According to r2SCAN ΔSCF on r2SCAN+rVV10 geometries, a C atom (in C4H12N, which has no bond to the surface; bonded to 3 H and C) of reacted BuNH2 (turned into C4H12N (with H from the slab, with no bond to the surface)) on (111)-oriented TiN with O on every N site of the next growth layer and H attached to one of every three such O atoms (areal coverage of 1.08 per square nanometer) (remark: not checked against measurements; an idealized termination; other products may be lower) has an initial-state part of the C 1s shift (relative to C bonded to 3 H and C in gaseous BuNH2, after adding the adsorbate-free surface's work function) of 0.73 eV. According to r2SCAN ΔSCF on r2SCAN+rVV10 geometries, a C atom (bonded to 3 H and C; one of 2 alike) of intact adsorbed tricarbonyl(2,3-dimethylbutadiene)ruthenium on pristine Ru(0001) (areal coverage of 0.99 per square nanometer) (remark: not checked against measurements; at best metastable, as a reacted form is lower) has an initial-state part of the C 1s shift (relative to C bonded to 3 H and C in gaseous Ru(dmbd)(CO)3, after adding the adsorbate-free surface's work function) of 0.54 eV. According to r2SCAN ΔSCF, the C_Al–C_O pair in sapphire (aluminium oxide) (charge +3, atom: C with 2 O at 1.48 to 1.51 Å, 1 C at 1.49 Å and 1 Al at 2.16 Å, part of the defect) (remark: such values missed their lab check) has a C 1s BE shift due to initial-state effects, relative to the C-on-Al defect at q = +1 of -3.16 eV. According to r2SCAN ΔSCF on r2SCAN+rVV10 geometries, a C atom (in C4F5; bonded to 2 C and F) of reacted hexafluorobutadiene (split into C4F5 (on Hf and O) and F (on Hf)) on clean m-HfO2(-111) (areal coverage of 0.76 per square nanometer) (remark: not checked against measurements; other products may be lower) has an initial-state part of the C 1s shift (relative to C bonded to 2 C and F in gaseous C4F6) of 0.48 eV. According to r2SCAN ΔSCF on r2SCAN+rVV10 geometries, a C atom (bonded to 3 H and Pt; 4.3 Å above the adsorbate-free surface's top heavy atom; one of 2 alike) of intact adsorbed Pt(MeCp)Me3 on (2×2)-O_fcc/Ir(111) at θ_O = 0.25 (areal coverage of 0.98 per square nanometer) (remark: not checked against measurements) has an initial-state part of the C 1s shift (relative to C bonded to 3 H and Pt in gaseous Pt(MeCp)Me3, after adding the adsorbate-free surface's work function) of 1.86 eV. According to r2SCAN ΔSCF on r2SCAN+rVV10 geometries, a C atom (bonded to 3 H and O) of intact adsorbed SiMe3(OMe) on clean Si(100)-p(2×2) with buckled dimers (areal coverage of 0.85 per square nanometer) (remark: not checked against measurements; at best metastable, as a reacted form is lower) has an initial-state part of the C 1s shift (relative to C bonded to 3 H and O in gaseous SiMe3(OMe)) of 2.04 eV. According to r2SCAN ΔSCF on r2SCAN+rVV10 geometries, a C atom (bonded to 2 H and 2 C; one of 2 alike) of intact adsorbed BuSH on pristine (001) facet of C54-type TiSi2 (areal coverage of 0.64 per square nanometer) (remark: not checked against measurements; the thin slab distorts; the surface is metastable, as it has a lower form) has an initial-state part of the C 1s shift (relative to C bonded to 2 H and 2 C in gaseous BuSH, 1.52 and 1.53 Å from its heavy neighbours, after adding the adsorbate-free surface's work function) of 0.81 eV. According to r2SCAN ΔSCF on r2SCAN+rVV10 geometries, a C atom (bonded to 3 H and Si; one of 3 alike) of intact adsorbed SiMe3(OH) on bare CoSi2(111), ending in a Si-Co-Si trilayer (coverage 0.91 per nm²) (remark: not checked against measurements) has an initial-state part of the C 1s shift (relative to C bonded to 3 H and Si in gaseous SiMe3(OH), after adding the adsorbate-free surface's work function) of 1.54 eV.